First-principles data

When a (112̄0)-oriented surface of Cd₅S₂Se₃ in R3m, rhombohedral (film thickness 6.3 Å) is calculated with rev-vdW-DF2 (remark: doubtful: it includes the strain energy of another functional's geometry), the surface energy is 0.5 J/m2.